Formula	Space group	Method	Result
orthorhombic intermetallic CaNiCu₃Al	Amm2	DFT-r2SCAN	minimum over directions of the r2SCAN phonon-limited resistivity ρ at 300 K 7.75 micro-ohm cm; r2SCAN electrical resistivity anisotropy ratio (max/min) 2.25; r2SCAN electron-phonon resistivity at 77 K in the Ziman approximation 1.77 micro-ohm cm; temperature coefficient of the phonon-limited resistivity at 300 K in r2SCAN 0.365 % per K; electron mean free time in the Drude model at 300 K 13.7 fs; Drude plasma frequency calculated with r2SCAN 5.61 eV
tetragonal LuHBr	P4/nmm	r²SCAN+rVV10, from the optical spectrum	plasma frequency of the conduction electrons 2.96 eV
rhombohedral BiAlO₃ (bismuth aluminum oxide)	R3m	DFT-HSE06	theoretical smallest direct band-gap energy Eg,dir 4.15 eV
fluorite ZrO₂	-	r²SCAN+rVV10	energy relative to competing phases 46 meV atom⁻¹